SevenNet-0 (machine-learned potential) gives KReF6 [Fm-3m] an energy of formation of -2.38 eV/atom. DFT-r2SCAN predicts that tetragonal AuBa2F2Te2 [P-4m2] has a density of states within about 0.4 eV of the Fermi level of 0.420 states/eV per atom.